Simulation summary

formula & case & functional & remark & result \\
\hline
non-crystalline In-Zn oxide of metal composition In:Zn = 5:1 & O atom (bonded to 3 In and 1 Zn; 3.57 Å from the defect) at interstitial H (charge +1; as a hydroxyl; nearest metals In at 2.6 Å, In at 2.8 Å, In at 2.9 Å, In at 2.9 Å and In at 3.1 Å) & LAK on r2SCAN geometries & such values missed their lab check; a learned potential made the glass & ¹⁷O NMR quadrupolar coupling parameter C_Q -2.25 MHz \\
non-crystalline In-Ga oxide of metal composition In:Ga = 1:1 & O atom (bonded to 3 Ga; 2.66 Å from the defect) at an O vacancy (charge +2; the missing O was bonded to 1 In and 2 Ga; nearest metals In at 2.4 Å, Ga at 2.9 Å, In at 3.3 Å, Ga at 3.4 Å and Ga at 3.5 Å) & LAK on r2SCAN geometries & such values missed their lab check; a learned potential made the glass; includes a lasting rearrangement of the glass & ¹⁷O NMR quadrupolar coupling parameter C_Q 4.52 MHz \\
non-crystalline In-Ga oxide of metal composition In:Ga = 2:1 & O atom (bonded to 3 In at 2.06 to 2.08 Å), quenched structure 7, no defects & r2SCAN with semicore states & such values missed their lab check; a learned potential made the glass & ¹⁷O NMR quadrupolar coupling parameter C_Q 5.70 MHz \\
amorphous oxide with a metal composition of In:Ga:Zn = 10:1:1 & O atom (bonded to 3 In; 3.28 Å from the defect) at an O vacancy holding one H (charge +1; as H on metal; the missing O was bonded to 4 In; nearest metals In at 2.0 Å, In at 2.5 Å, In at 2.6 Å, In at 3.4 Å and In at 4.2 Å) & DFT (r2SCAN) & such values missed their lab check; a learned potential made the glass & ¹⁷O NMR quadrupolar coupling parameter C_Q 4.24 MHz; quadrupolar asymmetry 0.43 \\
non-crystalline In-Ga oxide of metal composition In:Ga = 3:1 & O atom (bonded to 1 In and 3 Ga; 3.38 Å from the defect) at an O vacancy (charge +2; the missing O was bonded to 3 In and 1 Ga; nearest metals In at 2.0 Å, In at 2.0 Å, Ga at 2.2 Å, In at 2.6 Å and Ga at 3.7 Å) & DFT (r2SCAN) & such values missed their lab check; a learned potential made the glass & ¹⁷O NMR quadrupolar coupling parameter C_Q 2.93 MHz; quadrupolar asymmetry 0.23 \\
non-crystalline In-Ga oxide of metal composition In:Ga = 1:2 & O atom (bonded to 2 In and 2 Ga; to 1 In and 2 Ga without the defect; 3.33 Å from the defect) at an O vacancy holding two H (charge +2; as one H on metal and a hydroxyl; the missing O was bonded to 2 In and 1 Ga; nearest metals Ga at 1.9 Å, In at 2.3 Å, In at 2.4 Å, In at 3.4 Å and Ga at 3.5 Å) & HSE06 on r2SCAN geometries & such values missed their lab check; a learned potential made the glass; includes a lasting rearrangement of the glass & ¹⁷O NMR quadrupolar coupling parameter C_Q 4.39 MHz \\
non-crystalline Ga-Zn oxide of metal composition Ga:Zn = 2:1 & O atom (bonded to 2 Ga and 1 Zn; 3.41 Å from the defect) at an O vacancy (charge +2; the missing O was bonded to 2 Ga and 1 Zn; nearest metals Zn at 1.7 Å, Ga at 2.2 Å, Ga at 2.6 Å, Ga at 3.1 Å and Zn at 3.1 Å) & DFT (r2SCAN) & such values missed their lab check; a learned potential made the glass; includes a lasting rearrangement of the glass & ¹⁷O NMR quadrupolar coupling parameter C_Q 5.29 MHz; quadrupolar asymmetry 0.52 \\
non-crystalline Ga-Zn oxide of metal composition Ga:Zn = 5:1 & O atom (bonded to 3 Ga; 3.70 Å from the defect) at an O vacancy (charge 0; the missing O was bonded to 3 Ga; nearest metals Ga at 1.2 Å, Ga at 1.7 Å, Ga at 2.6 Å, Ga at 3.1 Å and Ga at 3.1 Å) & DFT (r2SCAN) & such values missed their lab check; a learned potential made the glass; includes a lasting rearrangement of the glass & ¹⁷O NMR quadrupolar coupling parameter C_Q 4.36 MHz; quadrupolar asymmetry 0.61 \\
non-crystalline Ga-Zn oxide of metal composition Ga:Zn = 1:1 & O atom (bonded to 1 Ga and 2 Zn at 1.83 to 1.92 Å), quenched structure 7, no defects & r2SCAN with semicore states & such values missed their lab check; a learned potential made the glass & ¹⁷O NMR quadrupolar coupling parameter C_Q 5.20 MHz \\
amorphous oxide with a metal composition of In:Ga:Zn = 2:3:1 & O atom (bonded to 1 In, 2 Ga and 1 Zn; 2.65 Å from the defect) at interstitial H (charge -1; as H on metal; nearest metals Zn at 1.7 Å, Zn at 2.0 Å, In at 2.4 Å, In at 2.8 Å and Ga at 3.6 Å) & HSE06 on r2SCAN geometries & such values missed their lab check; a learned potential made the glass; usually not the lowest form at this charge; includes a lasting rearrangement of the glass & ¹⁷O NMR quadrupolar coupling parameter C_Q -3.07 MHz \\
amorphous oxide with a metal composition of In:Ga:Zn = 3:1:2 & O atom (bonded to 1 In, 1 Ga and 2 Zn; 3.14 Å from the defect) at an O vacancy holding one H (charge -1; as H on metal; the missing O was bonded to 1 In and 2 Zn; nearest metals Zn at 1.8 Å, Zn at 2.0 Å, In at 2.1 Å, In at 3.3 Å and Ga at 3.4 Å) & HSE06 on r2SCAN geometries & such values missed their lab check; a learned potential made the glass; it may ionize in a larger cell; metals trap two of the electrons, and in HSE06 such forms are almost never as stable as charge +1 & ¹⁷O NMR quadrupolar coupling parameter C_Q 2.01 MHz \\
amorphous oxide with a metal composition of In:Ga:Zn = 1:3:6 & O atom (bonded to 1 Ga and 3 Zn; 3.42 Å from the defect) at interstitial H (charge -1; as a hydroxyl; nearest metals Zn at 2.6 Å, Zn at 2.6 Å, Zn at 2.6 Å, Ga at 2.6 Å and Zn at 2.8 Å) & HSE06 on r2SCAN geometries & such values missed their lab check; a learned potential made the glass; it may ionize in a larger cell; metals trap two of the electrons, and in HSE06 such forms are almost never as stable as charge +1; includes a lasting rearrangement of the glass & ¹⁷O NMR quadrupolar coupling parameter C_Q -3.01 MHz \\
amorphous oxide with a metal composition of In:Ga:Zn = 1:4:1 & O atom (bonded to 2 Ga and 2 Zn; 2.92 Å from the defect) at an O vacancy holding two H (charge +2; as one H on metal and a hydroxyl; the missing O was bonded to 3 Ga and 1 Zn; nearest metals Ga at 1.8 Å, Ga at 2.0 Å, Ga at 2.4 Å, Zn at 2.7 Å and Ga at 3.5 Å) & HSE06 on r2SCAN geometries & such values missed their lab check; a learned potential made the glass & ¹⁷O NMR quadrupolar coupling parameter C_Q 3.21 MHz \\
non-crystalline In-Ga oxide of metal composition In:Ga = 1:5 & O atom (bonded to 3 Ga; 2.57 Å from the defect) at an O vacancy with two H 4.0 and 5.8 Å away (charge +2; as one H on metal and a hydroxyl; the missing O was bonded to 3 Ga; the metals nearest to the vacant site are Ga at 2.1 Å, Ga at 2.2 Å, Ga at 2.6 Å, Ga at 2.8 Å and Ga at 3.0 Å) & DFT (r2SCAN) & such values missed their lab check; a learned potential made the glass; includes a lasting rearrangement of the glass & ¹⁷O NMR quadrupolar coupling parameter C_Q 5.28 MHz; quadrupolar asymmetry 0.50 \\
amorphous In-Ga-Zn oxide (In:Ga:Zn = 3:1:1) & O atom (bonded to 3 In and 1 Zn at 2.16 to 2.22 Å), defect-free, quenched sample 5 & r2SCAN with semicore states & such values missed their lab check; a learned potential made the glass & ¹⁷O NMR quadrupolar coupling parameter C_Q -2.97 MHz \\
amorphous oxide with a metal composition of In:Ga:Zn = 3:2:1 & O atom (bonded to 1 Ga and 3 Zn; 3.34 Å from the defect) at an O vacancy (charge +2; the missing O was bonded to 1 In and 2 Ga; nearest metals Ga at 1.7 Å, In at 2.3 Å, Ga at 2.9 Å, Ga at 3.0 Å and In at 3.5 Å) & DFT (r2SCAN) & such values missed their lab check; a learned potential made the glass & ¹⁷O NMR quadrupolar coupling parameter C_Q 3.79 MHz; quadrupolar asymmetry 0.46 \\
amorphous In-Zn oxide (In:Zn = 1:5) & O atom (bonded to 1 In and 3 Zn at 1.90 to 2.08 Å), defect-free, quenched sample 6 & LAK on r2SCAN geometries & such values missed their lab check; a learned potential made the glass & ¹⁷O NMR quadrupolar coupling parameter C_Q -2.44 MHz \\
amorphous-phase Ga₂O₃ & O atom (bonded to 3 Ga; 2.58 Å from the defect) at an O vacancy (charge +2; the missing O was bonded to 3 Ga; nearest metals Ga at 2.2 Å, Ga at 2.5 Å, Ga at 2.5 Å, Ga at 3.0 Å and Ga at 3.6 Å) & HSE06 on r2SCAN geometries & such values missed their lab check; a learned potential made the glass & ¹⁷O NMR quadrupolar coupling parameter C_Q 6.02 MHz \\
amorphous In-Zn oxide (In:Zn = 1:1) & O atom (bonded to 2 In and 2 Zn; 2.94 Å from the defect) at an O vacancy holding two H (charge +2; as one H on metal and a hydroxyl; the missing O was bonded to 3 In; nearest metals In at 1.9 Å, In at 2.3 Å, In at 2.7 Å, Zn at 3.3 Å and Zn at 3.4 Å) & LAK on r2SCAN geometries & such values missed their lab check; a learned potential made the glass; includes a lasting rearrangement of the glass & ¹⁷O NMR quadrupolar coupling parameter C_Q 2.03 MHz \\
amorphous In-Ga-Zn oxide (In:Ga:Zn = 2:1:3) & O atom (bonded to 1 In, 1 Ga and 2 Zn; 3.59 Å from the defect) at interstitial H (charge -1; as H on metal; nearest metals In at 1.8 Å, Ga at 1.9 Å, Zn at 2.5 Å, Zn at 3.2 Å and In at 3.3 Å) & HSE06 on r2SCAN geometries & such values missed their lab check; a learned potential made the glass; usually not the lowest form at this charge; includes a lasting rearrangement of the glass & ¹⁷O NMR quadrupolar coupling parameter C_Q 3.53 MHz \\
non-crystalline In-Zn oxide of metal composition In:Zn = 2:1 & O atom (bonded to 2 In and 2 Zn at 1.99 to 2.37 Å), quenched structure 7, no defects & r2SCAN with semicore states & such values missed their lab check; a learned potential made the glass & ¹⁷O NMR quadrupolar coupling parameter C_Q 3.46 MHz \\